Simulation summary

We ran PBEsol on a (110) slab of tetragonal Ir₅CoAl₄ [#123] (d_slab = 4.2 Å) and found that its DOS within ~0.2 eV of E_F is 0.927 states/eV per atom, its near-E_F spin polarization is -21.52 % and its maximum site-projected spin moment is 1.751 Bohr magnetons.
When a (110) slab of tetragonal CrMnAl₂ [#99] (d_slab = 6.1 Å) is calculated with r²SCAN, the DOS within ~0.2 eV of E_F is 0.326 states/eV per atom.